Calculations on InGaSc2N4 (space group No. 82) (under 10 GPa pressure) with PBEsol yield a lattice parameter a of 4.690 Å, a c-axis lattice parameter of 9.417 Å, a density of 5.300 g/cm3, a mean nearest-neighbour (NN) spacing of 1.985 Å and an average distance from the Sc site to its 4 nearest neighbors of 2.047 Å.